When Ni₂CoPtSi₈ (space group P4mm, No. 99) is calculated with optB88-vdW, the density of states within about 0.4 eV of the Fermi level is 0.218 states/eV per atom.

When TaNbN2 (space group P-6) (on the lattice of TaVN2) is calculated with GGA-PBE, the density of states within about 0.4 eV of the Fermi level is 0.118 states/eV per atom.

When HfZr3Ti2N6 (space group Amm2) (+3% biaxial strain in the (001) plane, other dimensions held) is calculated with GGA-PBEsol, the density of states within about 0.4 eV of the Fermi level is 0.391 states/eV per atom, the energy relative to the unstrained cell is 39.05 meV/atom and the mean in-plane stress, positive in tension is 17.31 GPa.

When Hf₈N₅ (space group P-4m2, No. 115) (+2.4% uniaxial deformation along [001]) is calculated with r²SCAN, the density of states within about 0.4 eV of the Fermi level is 0.413 states/eV per atom and the uniaxial stress, positive in tension is 6.723 GPa.

When HfWCrN₃ (space group P3m1, No. 156) is calculated with PW91 (remark: not the ground state), the density of states within about 0.4 eV of the Fermi level is 0.415 states/eV per atom and the largest spin moment on one atom is 2.070 μB.

When LiTa2O5 (space group Pnma) is calculated with GGA-PBEsol (remark: doubtful: a missing or small moment may come from starting with too little spin, or none), the density of states within about 0.4 eV of the Fermi level is 0.302 states/eV per atom.

When WTiN₂ (space group P-6m2, No. 187) is calculated with r²SCAN, the density of states within about 0.4 eV of the Fermi level is 0.526 states/eV per atom.

When TaNbO4 (space group P21/c) (-1.5% uniaxial strain along [100]) is calculated with GGA-PBEsol, the density of states within about 0.4 eV of the Fermi level is 0.436 states/eV per atom, the energy relative to the unstrained cell is 1.534 meV/atom and the uniaxial stress, positive in tension is -2.533 GPa.